{"compound": "Pd2Al3", "space_group": "#164", "system": "D5₁₃ lattice, sheared in [-12-10] on (10-11) with the cell free to relax all other stresses", "method": "r2SCAN", "remark": "the indices depend on the axes' setting, which may be turned 180° about c from the usual one", "strain perpendicular to the slip plane at a shear strain of 1.4% [%]": 0.0, "strain perpendicular to the slip plane at a shear strain of 3.5% [%]": 0.0, "strain perpendicular to the slip plane at a shear strain of 7% [%]": 0.0, "strain perpendicular to the slip plane at a shear strain of 10.5% [%]": 0.0, "strain perpendicular to the slip plane at a shear strain of 14% [%]": 0.0, "strain perpendicular to the slip plane at a shear strain of 17.5% [%]": 0.0}
{"compound": "zinc-blende SiC", "system": "interstitial Cr, q = +1, S = 5/2, without phonon–carrier scattering, n_def = 1×10²⁰ cm⁻³", "method": "r2SCAN + T-matrix and Boltzmann transport", "remark": "this method missed its lab check on dopants that give free carriers; the defect's scattering is probably a little low; leaves out scattering by the defect's spin or reorientation; may not be converged in the phonon mesh", "lattice thermal conductivity at 300 K with defect scattering from force-constant changes only (defect mass neglected) [W/m·K]": 306}
{"compound": "the reaction chd* → cyclo[CH2CHCHCHCHCH]* + H* on Rh(111) precovered with 1.3 hfac per nm²", "system": "1.57 nm² cell, chd: 1,3-cyclohexadiene, hfac: hexafluoroacetylacetonate", "method": "harmonic transition-state theory on RPBE//rev-vdW-DF2", "remark": "may be too fast, as any rise to the separated fragments isn't counted", "log10 of the rate constant of the forward reaction in s⁻¹ at 200 °C": 10.8, "log10 of the rate constant of the forward reaction in s⁻¹ at 300 °C": 11.3, "log10 of the rate constant of the forward reaction in s⁻¹ at 400 °C": 11.6}
{"compound": "monoclinic Ga2O3", "system": "vacancy–N defect pair (V_Ga–N_O), Ga site with 4 O neighbours at a mean 1.84 Å and O site with 3 Ga neighbours at a mean 1.87 Å, magnetic moment 0 μ_B at q = +2 and 1 μ_B at q = +1", "method": "HISS", "remark": "one charge is never the lowest (negative U); the same atoms are lower as another defect; it has rearranged away from the named sites; such values missed their lab check", "ΔE_rel at q = +2, initial geometry q = +1 [eV]": 1.79, "dimensionless Huang–Rhys coupling constant S for the defect relaxing in charge state +2 from its charge +1 geometry": 43, "effective mode energy in charge state +2, one-dimensional +2/+1 configuration coordinate [meV]": 38, "ΔE_rel at q = +1, initial geometry q = +2 [eV]": 1.77, "dimensionless Huang–Rhys coupling constant S for the defect relaxing in charge state +1 from its charge +2 geometry": 40, "effective mode energy in charge state +1, one-dimensional +2/+1 configuration coordinate [meV]": 40}
{"compound": "GaN", "system": "P–As defect pair (P_N–As_N), charge-state-specific ground-state geometry", "method": "r2SCAN", "remark": "not checked against measurements", "V_rel (q = +2, EF = VBM) [Å³]": 30.0, "relaxation volume (charge state +2, electron reservoir at the CBM) [Å³]": 41.5, "linear strain dependence of the formation energy under in-plane biaxial tension on (001), defect charge +2, Fermi level pinned at the valence band edge [meV/%]": -475, "lowest slope of formation energy vs. tensile strain among defect orientations, uniaxial stress along [100], charge +2, Fermi level at the valence band maximum [meV/%]": -244, "maximum strain derivative of the defect formation energy over orientations, uniaxial tension along [100], charge state +2, Fermi level at the VBM [meV/%]": 4}
{"compound": "cubic Y2O3", "space_group": "Ia-3", "system": "Al on Y's site next to Hf on Y's site, charge 0, spin 1/2, on the Y site with 6 O at a mean 2.28 Å and the Y site with 6 O at a mean 2.28 Å, about C1 symmetry, nucleus: O with 1 Hf at 2.08 Å and 3 Y at 2.27 to 2.33 Å, 4.16 Å from the atom with the most spin", "method": "HSE06", "p-orbital spin population in the atom's PAW sphere [electrons]": 0.009}
{"compound": "subsurface silicon occupying an interstitial position in W(100)", "system": "1.2 × 10¹⁴ Si atoms/cm², most stable position in the 2.15–4.3 Å depth range", "method": "rev-vdW-DF2", "remark": "this method missed its lab check on pure metals; metastable, as a structure with a displaced host atom lies over 1 eV lower", "absorption energy (Si taken from solid Si, negative if exothermic) [eV]": 7.05, "energy relative to adsorbed Si [eV]": 9.20}
{"compound": "HfO2(-111) (monoclinic, hydroxylated, 2.3 terminal OH nm⁻² + 2.3 bridging OH nm⁻²)", "system": "surface Hf atom (bonded to 6 O, and to N of the adsorbate; 2.0 Å below the adsorbate-free surface's top heavy atom) beside intact adsorbed SiH2(NMe2)2, adsorbate coverage of 0.76 per nm²", "method": "r2SCAN+rVV10", "remark": "a bond of the surface opens", "shortest Hf–O bond [angstrom]": 1.99, "length of the longest hafnium–oxygen bond [angstrom]": 2.32, "hafnium–nitrogen bond distance to the adsorbate [angstrom]": 2.44}
{"compound": "second intermediate for Si-N bond breaking in silicon nitride wet etching (cluster model Si(NH2)2F-N(SiH3)2, aqueous, H2O attack assisted by NH3)", "system": "3 further explicit waters, etchant at 1 mol/L, associative path; at this point: adduct", "method": "ωB97M-V/SMD//B3LYP-D4", "Si-N Wiberg bond order (bond to the leaving group)": 0.67, "IAO net charge q(Si) of the central atom [e]": 1.78, "partial charge on the leaving nitrogen from intrinsic atomic orbital analysis [e]": -1.32, "Si–O Wiberg index for the newly created bond": 0.52}
{"compound": "a-SiO2 (4.1 OH/nm²)", "system": "band of the bend of OH bonded to Hf and Si (one mode per cell) at the reacting site after the step O-H* + O-Hf(OMe)3* → (O)2Hf(OMe)2* + MeOH (earlier: Hf(OMe)4 monomer binds at O-H and loses OMe as MeOH), supercell cross-section 1.5 nm²", "method": "rev-vdW-DF2", "remark": "such values missed their lab check in r2SCAN+rVV10; one small patch, and a learned potential made the glass; the product may have lower forms", "harmonic vibrational wavenumber ν̃ [cm⁻¹]": 1049}
{"compound": "gaseous HfCl3(OPh)", "system": "name: trichloro(phenoxo)hafnium", "method": "binary-encounter-Bethe (BEB) theory on G0W0 levels//ωB97X-D3(BJ)", "remark": "not checked against measurements", "k_ion (Maxwellian electrons, kBT = 2 eV) [m³/s]": 6.7e-16, "k_ion (Maxwellian electrons, kBT = 3 eV) [m³/s]": 5.7e-15, "k_ion (Maxwellian electrons, kBT = 5 eV) [m³/s]": 3.8e-14, "k_ion (Maxwellian electrons, kBT = 10 eV) [m³/s]": 2e-13}
{"compound": "TaN", "space_group": "#189", "system": "interstitial P, alternative low-energy site, P kicks out a host N atom and occupies its site, coordinated by 5 Ta and 3 N, 0.19 Å from the nearest ideal N position, with host N displaced off-lattice", "method": "r2SCAN", "lowest of the three local vibrational mode energies of P (host atoms fixed) [meV]": 54, "P LVM energy (middle of 3 modes, fixed host) [meV]": 62, "highest of the three localised-mode energies of phosphorus (frozen host) [meV]": 67}
{"compound": "beta-Si3N4 (0001) (clean surface)", "system": "Ti atom (in C6H18N3Ti; bonded to 3 N, and to 3 N of the surface) of reacted Ti(NMe2)4 (split into C6H18N3Ti (on N and Si) and C2H6N (on Si)), adsorbate coverage of 0.67 per nm²", "method": "PBEsol ΔSCF on r2SCAN+rVV10 geometries", "remark": "its lab check passed, but had no case like this; the surface is metastable, as it has a lower form; its calibration, in a metal, may not carry over; other products may be lower; less sure, as electrons probably drifted into a level that the hole pulls down; less sure for a transition metal in a compound", "EB(Ti 2p3/2) (adsorbate-free surface E_vac = 0, calibrated to one experimental line) [eV]": 461.96}
{"compound": "near-interface nitrogen vacancy in a-Al2O3/a-Si3N4", "system": "layer: amorphous Si3N4, distance from interface 2: 4.1 Å, bonded atoms: 2 Si", "method": "TASK", "remark": "one site in one model; one charge is only metastable; the glass itself may hold the carrier; its rebonding leaves an atom further out short of a bond; the same calculation in HSE06 missed its lab check", "defect level (+2/+1) above EV of a-Si3N4 [eV]": -0.45}
{"compound": "strontium-doped Hf0.5Zr0.5O2 in the polar Pca2_1 phase, Sr on 6.25% of cation sites with compensating V_O on 3.12% of O sites", "system": "uniform switching with polar-spacer interchange, (111) film, ε_biax = -2%, one quasirandom Hf15Zr15Sr2O62 cell", "method": "r2SCAN+rVV10", "mean displacement of the anion sublattice relative to the cation sublattice [angstrom]": 0.513, "Z* of an anion averaged over its travel [e]": -1.97}
{"compound": "the reaction Ru(EtCp)2* → Ru(EtCp)* + (EtCp)* on Al-terminated RuAl(100) precovered with 14.9 Al per nm²", "system": "1.61 nm² cell", "method": "harmonic transition-state theory on RPBE//rev-vdW-DF2", "remark": "the barrier may be too high, as the path starts above the reactants' lowest state; the layer is metastable; the path may rise further; only an estimate, as no saddle converged; may be too fast, as any rise to the separated fragments isn't counted", "log10 γ at 300 °C, γ = reaction probability per gas-surface collision": -29.3}
{"compound": "clean In0.5Ga0.5As(110)", "system": "O atom (bonded to H and O) of intact adsorbed H2O2, adsorbate coverage of 0.69 per nm²", "method": "PBEsol ΔSCF on r2SCAN+rVV10 geometries", "remark": "not checked against measurements; the alloy is an ordered stand-in; at best metastable, as a reacted form is lower; less sure, as electrons probably drifted into a level that the hole pulls down", "BE(O 1s) − BE(O 1s of O bonded to H and O in gaseous H2O2) [eV]": -3.46}
{"compound": "La2O3 (0001) facet (hexagonal phase, hydroxylated with OH, rearranged) after an areal HF uptake of 3.3 nm⁻²", "system": "removal of one surface atom as H2O(g), 1.20 nm^2 surface supercell", "method": "r2SCAN+rVV10", "remark": "not checked against measurements; a rebuilt layer, which a real surface needn't reach; an upper bound", "lowest removal energy found among the sites, with any ligands supplied by the surface [eV]": 1.58}
{"compound": "pristine amorphous Al2O3 surface", "system": "one impact of a neutral 25 eV Ar atom, 0° off-normal, 0 K slab, initial line of flight 0.79 Å from O (z = 0.6 Å) and 0.88 Å from Al (z = 1.2 Å), depth z positive into the slab from the outermost host atom", "method": "r2SCAN molecular dynamics", "remark": "one trajectory, not a mean; a learned potential made the glass", "substrate kinetic energy Ek at 209 fs [eV]": 7.80}
{"compound": "Br/Si(100)-(2×1) (two Br per dimer, one on each atom)", "system": "one impact of a neutral 75 eV Ar atom, normal-incidence trajectory aimed 0.1 Å off the highest atom (Br), 0.10 Å from Br at height 2.1 Å above the top and 0.70 Å from top-level Si, slab at 0 K", "method": "r2SCAN molecular dynamics", "remark": "one trajectory, not a mean", "r_min(projectile–Br) over the trajectory [angstrom]": 1.24, "r_min(projectile–Si) over the trajectory [angstrom]": 3.29, "maximum Si recoil energy in the slab [eV]": 25.37, "maximum Br recoil energy in the slab [eV]": 54.19}
{"compound": "product complex of the gas-phase ligand exchange Al(CH3CH(CH3)O)(CH3)2 + SiCl(CH3)3 → Al(CH3)2Cl + Si(CH3)3(OCH(CH3)2)", "system": "S = 0", "method": "ωB97M-V//ωB97X-D3(BJ)", "remark": "not checked against measurements", "ΔH_298 with respect to the isolated reactants [kJ/mol]": -118.3}
{"compound": "one Ir adatom at the A step of Ag(111), the step with a square microfacet", "method": "transition-state theory on RPBE with r2SCAN+rVV10's prefactor", "remark": "the same calculation in r2SCAN+rVV10 missed its lab check on barriers; the adatom is metastable, as it's lower once it enters or rearranges the surface; the prefactor is assumed, and may be tenfold off; only a scale, as the barrier is under 3 kT", "single-path rate of adatom descent at the step via atomic exchange at 25 °C [s⁻¹]": 3.1e+11, "single-path rate of adatom descent at the step via atomic exchange at 100 °C [s⁻¹]": 4.2e+11, "single-path rate of adatom descent at the step via atomic exchange at 250 °C [s⁻¹]": 5.9e+11, "single-path rate of adatom descent at the step via atomic exchange at 400 °C [s⁻¹]": 7.1e+11}
{"compound": "amorphous hydrogenated silicon carbide (a-SiC:H) containing 42 at.% hydrogen (Si40C44H60 model)", "system": "reaction Si-C + CH3OH → Si-OCH3 + H-C of one molecule with one Si-C bond, single bond site chosen for a low-lying transition state (Si–C, 1.91 Å), Si attacked with 1 H and 3 C bonded, C leaving with 1 H and 3 Si bonded at 101°, 103° and 131° to the bond", "method": "r2SCAN on r2SCAN+rVV10 geometries", "remark": "not checked against measurements; the glass is a bond-switching model", "ΔE(free molecule + empty glass → pre-reaction complex) [eV]": 0.66}
{"compound": "cassiterite (SnO2)", "system": "Cr substituting for Sn, charge-state-specific ground-state geometry", "method": "r2SCAN", "remark": "not checked against measurements", "trap level Et − Ev (-1/0) [eV]": 1.28, "shift per unit pressure of the (0/-1) defect level measured from the valence band edge, ET − EV [meV/GPa]": 25, "pressure coefficient of the (0/-1) transition level relative to the conduction band, as depth below the CBM [meV/GPa]": 28}
{"compound": "InAlP2 (P-4m2) containing 1.4×10²¹ Si atoms/cm³ in place of 12.5% of the Al atoms", "system": "long-range-ordered alloy, regularly spaced neutral dopants, constrained to the pristine r2SCAN cell, no SO coupling", "method": "r2SCAN", "remark": "the same calculation in HSE06 missed its lab check; the Fermi level is uncertain; the sampled k-points may miss some valleys", "EF − EV [eV]": 2.192}
{"compound": "monoclinic ZrO2", "space_group": "#14", "system": "Ta–Si defect pair (Ta_Zr–Si_Zr), in the q = -1 charge state", "method": "r2SCAN", "remark": "such values missed their lab check", "initial-state O 1s core-level shift ΔEB with respect to the perfect crystal for the atom at 4.3 Å from the defect centre [eV]": -0.34, "initial-state O 1s core-level shift ΔEB with respect to the perfect crystal for the atom at 4.9 Å from the defect centre [eV]": -0.28, "initial-state O 1s core-level shift ΔEB with respect to the perfect crystal for the atom at 5.5 Å from the defect centre [eV]": -0.26}
{"compound": "OsAl", "space_group": "#221", "system": "Zn diffusion via vacancies, at an Al lattice site with a paired Al vacancy, rich limits bounded by the pure elements or by spontaneously forming vacancies, no competing compounds included", "method": "r2SCAN", "remark": "this method missed its lab check; an upper bound; diffusion in real samples may be far faster", "diffusion activation energy at the equilibrium vacancy concentration under Os-rich conditions [eV]": 6.03, "diffusion activation energy at the equilibrium vacancy concentration under Al-rich conditions [eV]": 6.92}
{"compound": "pristine C54 TiSi2(001)", "system": "surface Ti atom (bonded to 8 Si, and to O of the adsorbate; 0.1 Å above the adsorbate-free surface's top heavy atom) beside reacted SiMe3(OMe) (split into C3H9Si (on Si and Ti) and CH3O (on Ti)), adsorbate coverage of 0.64 per nm²", "method": "PBEsol ΔSCF on r2SCAN+rVV10 geometries", "remark": "its lab check passed, but had no case like this; the thin slab distorts; the surface is metastable, as it has a lower form; other products may be lower", "Ti 2p3/2 core-level shift with respect to the substrate line [eV]": 0.97}
{"compound": "Ga at the Mo(110)/Ru(0001) coincidence interface", "system": "solute replaces Mo, solute–interface distance 1.2 Å, concentration 1 atom per 1.05 nm², surface meshes matched 15:16, azimuthal rotation 24.7°, epitaxial strains in Ru of 3% and 0.9%", "method": "r2SCAN", "remark": "not checked against measurements; an idealized interface, with no sites tried inside the Ru", "ΔE_seg (bulk Mo substitutional reference, negative = exothermic segregation) [eV]": -0.31}
{"compound": "bulk LiF", "space_group": "Fm-3m", "system": "etch reaction LiF(s) + PEt3(g) → LiF(PEt3)(g)", "method": "HSE06-D3(BJ)//r2SCAN+rVV10", "remark": "only r2SCAN+rVV10 has a lab check's verdict", "energy of the overall reaction per atom removed [eV]": 2.27}
{"compound": "1L Al2S2Se (α-In2Se3 prototype, bottom→top S-Al-Se-Al-S)", "system": "relaxation started from the polar configuration with the tetrahedral metal site below the octahedral one", "method": "r2SCAN+rVV10", "remark": "another form is lower than the polar one", "lattice constant [angstrom]": 3.610}
{"compound": "gas-phase dissociative ionization e⁻ + Te(OiPr)2 → Te(OiPr) + OiPr⁺ (rearranged) + 2 e⁻", "method": "CCSD(T)//ωB97X-D3(BJ)", "remark": "not checked against measurements", "thermochemical threshold at 0 K [eV]": 8.25}